According to r2SCAN, La3Au2Ge2 in C2/m has an elastic stiffness constant C44 of 32.0 GPa, an elastic stiffness constant C55 of 26.6 GPa, an elastic stiffness constant C66 of 30.8 GPa, an elastic stiffness constant C15 of 2.5 GPa, an elastic stiffness constant C25 of 8.0 GPa and an elastic stiffness constant C35 of 19.7 GPa.